When the gas-phase ion-pair formation e⁻ + GaCl3(CO) → GaCl2(CO)⁺ + Cl⁻ + e⁻ is calculated with PBE0-D3(BJ)//ωB97X-D3(BJ) (remark: not checked against measurements), the thermochemical onset at 0 K is 8.18 eV.
We ran B2GP-PLYP-D3(BJ)//ωB97X-D3(BJ) on the gas-phase dissociative ionization e⁻ + InMe(NH2) → InMe⁺ + NH2 + 2 e⁻ (remark: not checked against measurements) and found that its thermochemical onset at 0 K is 8.90 eV.